Calculated properties

Calculations on Zr4FeNiSb2 (Pm) with r2SCAN meta-GGA yield a mean distance from the Sb site to its first shell of neighbours of 2.841 Å.